We ran PBEsol on HSE06 geometries on an N dangling bond (backed by two Si) (charge +1; spin moment 2 μB; 4.5 Å into the amorphous Si3N4 from the interface; nearest its centre are N at 0.0 Å, Si at 1.7 Å and Si at 1.7 Å) in a stack of SiO₂/Si₃N₄ (remark: atoms' shifts narrowly missed their lab check; one small model of the interface; its carriers may lie in a trap of the stack's own; this charge may be bound only by the small cell) and found that its defect-induced N 1s core-level binding energy shift (initial-state approximation, single atom at 2.9 Å from the defect centre, 2nd highest in value of 3 groups there) is 0.38 eV, its defect-induced ΔEB(N 1s) (initial state, one atom 2.9 Å from the defect center, highest of 3 distinct values there) is 0.48 eV, its initial-state Si 2p binding energy shift due to the defect, for a single atom 3.0 Å from the defect centre is 0.73 eV, its initial-state Si 2p binding energy shift due to the defect, for a single atom 3.1 Å from the defect centre is 0.29 eV, its initial-state N 1s BE shift due to the defect for the atom with the lower of 2 distinct values 3.1 Å from its center is 0.40 eV and its defect-induced N 1s BE shift without final-state effects (one atom 3.1 Å from the defect center, higher signed value of the 2 site types there) is 0.47 eV. When interstitial H (charge +1; 2.3 Å into the Al0.25Ga0.75N from the interface at the N face (000-1) of GaN; nearest its centre are H at 0.0 Å, N at 1.0 Å and Ga at 1.9 Å) in a stack of pseudomorphic Al0.25Ga0.75N on GaN(0001) is calculated with PBEsol on HSE06 geometries (remark: atoms' shifts narrowly missed their lab check; one small model of the interface; the alloy is an ordered stand-in), the defect-induced N 1s XPS binding energy shift in the initial-state approximation, averaged over 2 atoms located 3.2 Å from the center of the defect is 0.31 eV, the defect-induced N 1s XPS binding energy shift in the initial-state approximation, averaged over 2 atoms located 3.3 Å from the center of the defect is 0.32 eV, the defect-induced Ga 2p XPS binding energy shift in the initial-state approximation, averaged over 2 atoms located 3.3 Å from the center of the defect is 0.34 eV and the defect-induced N 1s XPS binding energy shift in the initial-state approximation, averaged over 2 atoms located 3.4 Å from the center of the defect is 0.33 eV. When an N vacancy (charge 0; spin moment 1 μB; 5.8 Å into the Al0.25Ga0.75N from the interface at the N face (000-1) of Al0.25Ga0.75N; nearest its centre are Al at 1.8 Å, Ga at 1.8 Å and Ga at 1.9 Å) in a stack of Al₀.₂₅Ga₀.₇₅N capped with Si₃N₄ on its polar surfaces is calculated with PBEsol on HSE06 geometries (remark: atoms' shifts narrowly missed their lab check; one small model of the interface), the initial-state N 1s binding-energy shift caused by the defect (mean over 2 atoms 3.1 Å from the defect's centre, the highest in value of 3 sorts there) is 0.09 eV, the defect-induced chemical shift of the nitrogen 1s binding energy (initial state, one atom, 3rd highest value among 3 environments at 3.2 Å from the defect centre) is -0.27 eV, the initial-state N 1s core-level binding-energy shift from the defect, 2-atom mean at 3.2 Å from the defect's centre, sort ranked 2nd highest in value of 3 there is -0.08 eV, the defect-induced ΔEB(N 1s) (initial state, one atom 3.2 Å from the defect center, highest of 3 distinct values there) is 0.06 eV, the defect-induced N 1s XPS binding energy shift in the initial-state approximation, averaged over 3 atoms located 3.3 Å from the center of the defect is -0.23 eV and the initial-state Ga 2p binding energy shift due to the defect, for a single atom 3.3 Å from the defect centre is -0.15 eV.